DFT results

PtMo2S6 in No. 12 was studied in rev-vdW-DF2 (remark: doubtful: it includes the strain energy of another functional's geometry), where its energy of formation equals -0.70 eV/atom.
Within LAK, PbMg2SiAs4 in No. 82 is found to have a hole mass (harmonic mean over directions) of 0.228 m_e.
Within WC, YLaCa2 in No. 99 is found to have a density of states within about 0.2 eV of the Fermi level of 1.425 states/eV per atom and a mean Fermi velocity of 1.735 10⁵ m/s.
Within revM06, PbSn2Si5 in No. 8 (remark: doubtful: it includes the strain energy of another functional's geometry) is found to have an energy of mixing from Sn3Si5 and Pb3Si5 in the Cm structure of 2.248 meV/atom.
In the lab, unstrained MgSe (zincblende, F-43m) shows a band gap of 4.0 eV. Within HSE06 hybrid DFT, NiAs-type MgSe (biaxially strained by +0.75% in the (0001) plane) is found to have a calculated smallest direct gap of 3.369 eV, an energy relative to the unstrained cell of 1.135 meV/atom and a mean in-plane stress, positive in tension of 1.137 GPa.
Within DFT-LDA, CsHSe in No. 6 is found to have a mean electron mass of 0.36 m_e.
Within r2SCAN meta-GGA, SnHgCu2Se2Te2 in No. 5 is found to have an energy of formation of -0.25 eV/atom.
ordered Hf0.75Zr0.25Se2 in No. 164 (at a pressure of 1 GPa) was studied in rVV10, where its lowest optical phonon at the zone centre (negative if imaginary) equals 17.54 cm⁻¹.
Within HSE06 hybrid DFT, ZrTaW2Si2 in Fmm2 is found to have an energy of formation of -0.39 eV/atom.
Within r2SCAN+rVV10, AuNiSb2 in P-3m1 is found to have an energy of formation of -0.14 eV/atom.
Ba2Ni in R-3m was studied in DFT (PBEsol), where its volume equals 39.4 Å³/atom.
Within PET-OMat-S+D3(BJ) (machine-learned potential), MnZn3Te4 in P-42m (-1.6% biaxial strain in the (110) plane) is found to have a highest zone-centre vibration of the computed cell of 217.8 cm⁻¹, an energy relative to the unstrained cell of 3.406 meV/atom and a mean in-plane stress, positive in tension of -1.225 GPa.
paramontroseite VO2 was studied in HSE12s, where its largest spin moment on one atom equals 0.885 μB.
Within GFN1-xTB (tight binding), Si3C in Imm2 (remark: without LO-TO splitting) is found to have a top optical phonon of 557 cm-1.
HfVSi2O7 in C2 was studied in r2SCAN meta-GGA, where its mean electron mass equals 0.77 m_e.
Within TPSS, CdZrNi2 in P4/mmm is found to have an energy of formation of -0.22 eV/atom.
Li3AgBr3I in Cm was studied in HSE06 hybrid DFT (remark: without LO-TO splitting), where its top optical phonon equals 329 cm-1.
TiNb2Mo3 in Amm2 was studied in PET-MAD-S 1.6 (machine-learned potential), where its lowest optical phonon at the zone centre (negative if imaginary) equals 121.0 cm⁻¹.
Within HSE06+D3, AuS in C2/m (-2.25% biaxial strain in the (100) plane) is found to have an energy relative to the unstrained cell of 6.364 meV/atom and a mean in-plane stress, positive in tension of -1.971 GPa.
Within DFT (PBEsol), GaAlAg2Zr2 in No. 187 (remark: doubtful: it relaxed to a cell whose proportions differ from the given one's by over 8%) is found to have a density of states within about 0.4 eV of the Fermi level of 0.632 states/eV per atom, a highest zone-centre vibration of the computed cell of 321.0 cm⁻¹ and an energy of mixing from ZrAgAl and ZrAgGa in the P-6m2 structure of -0.656 meV/atom.
Within DFT (PBEsol), ordered ZnS0.75Se0.25 in No. 25 is found to have an energy of formation of -0.78 eV/atom.
Within HSE06 hybrid DFT, Ba3SrLi3AgAs4 in Cm (remark: doubtful: it includes the strain energy of another functional's geometry) is found to have an energy of mixing from Ba4Li3AgAs4 and Sr4Li3AgAs4 in the Imm2 structure of 4.790 meV/atom.
Within PET-OMat-S (machine-learned potential), BiCuRb2 in No. 63 is found to have a lowest optical phonon at the zone centre (negative if imaginary) of 22.40 cm⁻¹.
Within rMS-RPBEl, hexagonal TaB2 (ε_[11-20] = -3%, uniaxial) is found to have a density of states within about 0.2 eV of the Fermi level of 0.337 states/eV per atom, a mean Fermi velocity of 8.787 10⁵ m/s, an energy relative to the unstrained cell of 14.64 meV/atom and a uniaxial stress, positive in tension of -17.11 GPa.